Compound, Symmetry, Case, Functional, Remark, Result
WTiMo₂Se₈, No. 44, "neutral Mo monovacancy, 24-atom supercell, referenced to the pure elements", SG4, doubtful: it includes the strain energy of another functional's geometry, formation energy 5.1 eV
In₂PAs, No. 156, "neutral P monovacancy (site 3 of 4), supercell size: 48 atoms", r2SCAN+D3(BJ)-ATM, "doubtful: the moment doesn't fit the electron count, so bands are partly filled on this k-mesh", net spin moment of the cell 0.875 μB; largest spin moment on one atom 0.074 μB
Mg₂Zn₄GeO₈, No. 139, -, DFT (LDA), doubtful: it includes the strain energy of another functional's geometry, energy of mixing from Mg6GeO8 and Zn6GeO8 in the Fm-3m structure -6.447 meV/atom
MoN, No. 156, "substitutional Pb on the Mo site, substitution level 1/18", hybrid DFT (HSE06), -, substitution energy 4.8 eV
SiTe, No. 36, "atomically thin sheet, 2-layer slab", r2SCAN+D3(BJ), -, cleavage energy 0.3 J/m²
ZrHgS₂, No. 166, -, DFT-PBEsol, doubtful: it relaxed to a cell whose proportions differ from the given one's by over 8%, lowest optical phonon at the zone centre (negative if imaginary) 21.10 cm⁻¹
Sr₂CaPbSe₄, No. 10, "neutral Sr monovacancy (site 2 of 2), 32-atom supercell, referenced to the pure elements", r2SCAN+SOC, -, formation energy 6.9 eV
NiBi₄, No. 125, -, DFT-PBEsol, -, lattice constant a 6.481 Å; lattice constant c 6.273 Å; density 11.28 g/cm³; mean distance to the nearest neighbour 2.831 Å; shortest distance between two atoms 2.831 Å
Cu₂CdSiS₂Se₂, No. 1, -, DFT-PBEsol, doubtful: it relaxed to a cell whose proportions differ from the given one's by over 8%, volume 20 Å³ per atom
TlCdSbBr₆, No. 149, -, DFT-PBEsol, -, formation energy -0.9 eV per atom
AlSnO₃(112̄0) surface, No. 162, 7.5 Å thick, DFT-PBEsol, "doubtful: a missing or small moment may come from starting with too little spin, or none", work function 3.9 eV
La5Rh2Bi, Fmmm, "Pb substituting for Bi, 1 in 4", hybrid DFT (HSE06), doubtful: it includes the strain energy of another functional's geometry, substitution energy 0.7 eV